Calculated properties

YbTl (space group Pm-3m) by r²SCAN (remark: metallic, and in good metals electrons carry most of the heat) -> bulk modulus divided by modulus of rigidity 2.00, longitudinal acoustic velocity 2.59 km s⁻¹, shear sound velocity 1.42 km s⁻¹, Debye sound velocity v$_{D}$ 1.58 km s⁻¹, Debye temperature T$_{D}$ 156 K, minimum lattice thermal conductivity 0.33 W/mK